First-principles data

[r2SCAN0] RbKBr2 (space group Fm-3m): magnetic moment = 0.00 μ_B/atom
[r2SCAN+U] vanadomalayaite (CaO5SiV) (remark: the magnetic order is undecided): magnetic moment = 0.00 μ_B/atom
[r2SCAN+rVV10] Au2FeMn (space group Fm-3m): magnetic moment = 0.00 μ_B/atom
[r²SCAN] Ag5Al2Fe3S10 (space group C222): magnetic moment = 0.00 μ_B/atom
[r2SCAN+rVV10] Cs3FeO3 (space group Amm2): magnetic moment = 0.00 μ_B/atom
[r²SCAN] SiTcTi (space group Pnma): magnetic moment = 0.00 μ_B/atom
[r2SCAN0] AlF6La (space group R-3m): magnetic moment = 0.00 μ_B/atom
[r²SCAN] Sr2NiTaO6 (space group R-3): magnetic moment = 0.00 μ_B/atom
[r2SCAN+U] CaCrF4 (space group P4/mcc): magnetic moment = 0.00 μ_B/atom
[r²SCAN] Ti3SbH (space group P63/mmc): magnetic moment = 0.42 μ_B/atom
[r²SCAN] NaAuF6 (space group R-3): magnetic moment = 0.00 μ_B/atom
[r²SCAN] Cs2KAl3F12 (space group R-3m): magnetic moment = 0.00 μ_B/atom